Computed values

## amorphous SiBCN with 8% H (modelled as Si28B24N54C8H10), one He atom, at one cell's lowest site, centred 3.25 Å from the nearest atom of the undisturbed glass, closest contact He to N 3.25 Å, at rest
r²SCAN+rVV10 results
remark: the glass is a bond-switching model
He Bader charge: -0.01 e
maximum displacement magnitude among the glass matrix atoms: 0.00 angstrom
glass deformation energy E_def: 0.00 eV

## fluorosilicate glass (SiOF) with 7% F (modelled as Si36F8O68), one He atom, at one cell's lowest site, centred 3.17 Å from the nearest atom of the undisturbed glass, closest contact He to O 3.18 Å, at rest
r²SCAN+rVV10 results
remark: the glass is a bond-switching model
He Bader charge: -0.01 e
maximum displacement magnitude among the glass matrix atoms: 0.01 angstrom
glass deformation energy E_def: 0.00 eV

## cubic Mo in #229, He_i migration, highest saddle point along the three-dimensional migration path, He with 3 Mo in its first coordination shell
r2SCAN meta-GGA results
Bader charge on He: -0.18 e
QTAIM atomic basin volume of He: 3.4 Å3

## amorphous Si4O5N2, one He atom, at one cell's lowest site, centred 2.78 Å from the nearest atom of the undisturbed glass, closest contact He to O 2.80 Å, at rest
r²SCAN+rVV10 results
remark: a learned potential made the glass
He Bader charge: -0.01 e
maximum displacement magnitude among the glass matrix atoms: 0.02 angstrom
glass deformation energy E_def: 0.00 eV

## amorphous SiOCN with 11% H (modelled as Si40O40N18C10H14), one He atom, at one cell's bottleneck, in a ring of 7 Si, 2 N and 5 O atoms, centred 1.76 Å from the nearest atom of the undisturbed glass, closest contact He to O 2.18 Å, at the transition state
r²SCAN+rVV10 results
remark: the glass is a bond-switching model
He Bader charge: -0.02 e
maximum displacement magnitude among the glass matrix atoms: 1.09 angstrom
glass deformation energy E_def: 0.20 eV

## SiO2 (amorphous, ordinary density, from bond switching), one He atom, most favorable site in one cell, center to nearest glass atom 3.1 Å before insertion, shortest contact after insertion 3.11 Å for He–O, no thermal motion
r²SCAN+rVV10 results
remark: the glass is a bond-switching model
He Bader charge: -0.01 e
maximum displacement magnitude among the glass matrix atoms: 0.02 angstrom
glass deformation energy E_def: 0.00 eV

## hydrogenated amorphous silicon carbonitride (SiCN:H) with 21% H (modelled as Si46N32C26H28), one He atom, at one cell's lowest site, centred 2.52 Å from the nearest atom of the undisturbed glass, closest contact He to H 2.52 Å, at rest
r²SCAN+rVV10 results
remark: the glass is a bond-switching model
He Bader charge: -0.01 e
maximum displacement magnitude among the glass matrix atoms: 0.02 angstrom
glass deformation energy E_def: 0.00 eV